Compound, Case, Functional, Remark, Result
CH3F* dissociation to CH3* + F* at the (321) surface of molybdenum, -, r2SCAN+rVV10//rev-vdW-DF2, not checked against measurements, ΔE_rxn (species adsorbed separately) -3.19 eV
a-Al2O3 (7.2 OH/nm²), "reaction [C5H7O2]* + WCl5 → Cl* + [C5H7O2]WCl4* at a full inhibitor layer of acetylacetone (enol) (bound by Hacac + OH* → C5H7O2* + H2O; 3.6 per nm²), less one molecule per cell,, 1.11 nm² surface unit cell", rev-vdW-DF2//r2SCAN+rVV10, "not checked against measurements; a surface atom is drawn up, over an unknown barrier; includes a rearrangement of the surface; one patch of a glass that a learned potential made; the slab has a lower form", ΔE_rxn (separated reactants → adsorbed products) -1.17 eV
0.25 ML O(hcp)/Ru(0001) in the (2×2) phase, "reaction RuO4 → RuO3* + O*, 1.01 nm² surface unit cell", r2SCAN+rVV10, not checked against measurements, ΔE_rxn (separated reactants → adsorbed products) -3.71 eV
splitting of chemisorbed CHNH into adsorbed HCN and a hydrogen adatom on Al-terminated Al3Ti(110), -, RPBE//rev-vdW-DF2, not checked against measurements, ΔE_rxn (species adsorbed separately) 0.18 eV
the reaction cyclo[CH(SiH2)CHCHCHCH]* → (Cp)* + SiH2* on Si-terminated NbSi2(10-12), -, optB88-vdW//rev-vdW-DF2, not checked against measurements, ΔE_rxn (species adsorbed separately) 0.31 eV
N2O* dissociation to N2* + O* at the (111) surface of copper, -, optB88-vdW//rev-vdW-DF2, not checked against measurements, ΔE_rxn (species adsorbed separately) -2.05 eV
reaction Pt(acac)2* → Pt(CH3C(O)CHC(CH2)O)(acac)* + H* on Si-terminated PtSi(011) (axes b < a < c), acac: acetylacetonate, RPBE//rev-vdW-DF2, this method puts whole depositions too far uphill, ΔE_rxn (species adsorbed separately) -2.43 eV
splitting of chemisorbed CH3N into adsorbed CH3 and a nitrogen adatom on Si-terminated NiSi2(111), -, RPBE//rev-vdW-DF2, not checked against measurements, ΔE_rxn (species adsorbed separately) -0.26 eV